Computed values

crystal, space group, method, remark, E_form [eV/atom]
Ti4RuAlN2, P-6m2, TM, doubtful: it includes the strain energy of another functional's geometry, -1.17
trigonal Mo2TaS5Se, P3m1, vdW-DF2, -, -0.93
LaGe2NbO8, I-4m2, GGA-PBEsol, -, -2.28
hexagonal Ti2P, P-62m, PET-OMat-S (machine-learned potential), -, -1.09
tetragonal Mg2NaRbAs2, P4mm, GGA-PBEsol, -, -0.62
orthorhombic Hg3CdTe4, Pmm2, SCAN, -, -0.24
tetragonal Al4GaRhSc, P4/mmm, PET-MAD-S 1.6 (machine-learned potential), -, -0.69
tetragonal ZnAgAsO4, I-4, r²SCAN, -, -1.22
orthorhombic SnGe, Cmc21, r²SCAN, -, 0.37
hexagonal Al3Cu2NiY3, P-62m, GGA-PBEsol, -, -0.52
Y2ZrO3, I4/mmm, r²SCAN, -, -2.83
tetragonal VWTa2, P4/mmm, rMS-RPBEl, -, -0.04
tetragonal W3Hf, P4/mmm, GGA-PBEsol, -, 0.07
orthorhombic Pt5Ru, Cmmm, GGA-PBEsol, -, 0.02
monoclinic Cd2SnRb2Te4, C2/m, LDA, -, -0.61
tetragonal Au2SbCuIn2, P-4m2, r2SCAN+SOC, -, -0.07
Hg3Zn5S5Se3, P3m1, r2SCAN+rVV10, -, -0.65
rhombohedral Ta6C3N, R3, r²SCAN, -, -0.79
triclinic W2Y2S9, P-1, GGA-PBEsol, -, -0.97
WVGeSi3, Cm, SOGGA11, -, -0.20
hexagonal Ge3SiC4, P-6m2, rSCAN, doubtful: it includes the strain energy of another functional's geometry, 0.67
rhombohedral HgCd6Se3Te4, R3m, HSE, -, -0.60
ZnMoN2, P63/mmc, GGA-PBEsol, -, -0.44
La3LuS4F4, Imm2, LDA, doubtful: it includes the strain energy of another functional's geometry, -3.21
trigonal Zn6AuCa2, P-3m1, optB88-vdW, -, -0.35
monoclinic Gd2BaO3, C2/m, optPBE-vdW, -, -3.00
rhombohedral In3Al2P4Sb, R3m, GGA-PBEsol, -, -0.24
tetragonal InCsSe2, I-4m2, MACE-MPA-0 (machine-learned potential), -, -0.91
tetragonal In5RuLu, P4/mmm, WC, -, -0.24
tetragonal Al5RhZr, P4/mmm, r²SCAN, -, -0.69
TiPtAl, P63/mmc, r2SCAN+SOC, -, -0.98
orthorhombic Pd2CuCo9, Immm, MACE-MPA-0 (machine-learned potential), -, 0.09